Computed values

compound & symmetry & method & cell length a [Å] & cell length c [Å] & density [g/cc] & mean nearest-neighbour distance [Å] \\
\hline
CuLuNI & P3m1, trigonal & DFT-PBEsol & 3.717 & 6.466 & 8.146 & 2.157 \\